First-principles data

| Formula | Space group | Case | Method | Remark | Highest optical phonon frequency at Γ [1/cm] |
|---|---|---|---|---|---|
| AgCu2VSe4 | P-42m | - | HISS+SOC | without LO-TO splitting | 361 |
| MgHfPtZn | F-43m | at 10 GPa | HSE | without LO-TO splitting | 300 |
| Zn5S2SeTe2 | C2/m, monoclinic | - | PET-OMat-S (machine-learned potential) | without LO-TO splitting | 251 |
| Mg2Cd2SSe3 | P3m1, trigonal | - | GGA-PBEsol | without LO-TO splitting | 349 |
| Ti4In3 | P6/mmm, hexagonal | - | GGA-PBEsol | without LO-TO splitting | 276 |
| LaPt2Al | R-3m, rhombohedral | - | r²SCAN | without LO-TO splitting | 314 |
| InGaPSb | P3m1, trigonal | applied [0001]–[1-100] shear of +4.5% | GGA-PBEsol | without LO-TO splitting | 327 |
| ScAlN2 | P4/mmm | - | N12 | without LO-TO splitting | 628 |
| LaScTa2O8 | C2, monoclinic | -1% biaxial strain parallel to (100) | r²SCAN | without LO-TO splitting | 812 |
| Ir3Ga2Al | P4/mmm, tetragonal | - | PET-OMat-S (machine-learned potential) | without LO-TO splitting | 348 |
| Pb3SnS4 | R-3m | - | PET-MAD-S 1.6 (machine-learned potential) | without LO-TO splitting | 244 |
| Be3Cd2Zn2Se7 | R3m, rhombohedral | - | PET-OMAD-S (machine-learned potential) | without LO-TO splitting | 537 |
| Ga2AlB2P5 | Cm, monoclinic | - | MACE-MPA-0 (machine-learned potential) | without LO-TO splitting | 506 |
| Al2TeSe4 | I4/m, tetragonal | - | PET-MAD-S 1.6 (machine-learned potential) | without LO-TO splitting | 419 |
| trititanium tetranitride | C2/m, monoclinic | - | r²SCAN | without LO-TO splitting | 782 |
| TaRu2RhAl2 | P4mm, tetragonal | - | PET-OMat-S (machine-learned potential) | without LO-TO splitting | 394 |